GaIn4Te3Se2 (R-3m), (11-20) surface plane, 8.4 Å film by HISS → vacuum work function 4.56 eV